RhCo3(311) surface [Pm-3m], slab thickness = 5.4 Å / r2SCAN meta-GGA / workfunction: 4.49 eV
AgCuNiSn(010) surface [Ama2], slab thickness = 8.9 Å / HSE06 hybrid DFT / workfunction: 4.40 eV
Ta3V2C5, (100) surface slab, approximately 9 Å thick, {211} in cubic notation, with hafnium replacing the outermost tantalum / r2SCAN meta-GGA / workfunction: 3.63 eV
AgP2VS6, two-dimensional structure / rev-vdW-DF2+SOC (remark: not the ground state) / workfunction: 5.60 eV